Computed values

Crystal, Space group, Case, Functional, Average Be–N bond length over 3 bonds to the defect Be [Å]
wurtzite GaN, "P6₃mc, hexagonal", "defect pair of a Be substitutional on Ga and a Mn substitutional on Ga, charge +1, Cs symmetry", PBEsol at r²SCAN's lattice, 1.752